r2SCAN+rVV10 run on At3CsK2(10-10) slab (P-3m1), t_film = 4.5 Å finished: ionization potential = 5.06 eV
r2SCAN meta-GGA run on GaO8RuSr4 (Cmmm), neutral native strontium interstitial (Sr_i), 28-atom simulation cell (remark: not the ground state) finished: total spin magnetic moment of the cell = 4 μB, maximum site-projected spin moment = 1.202 μB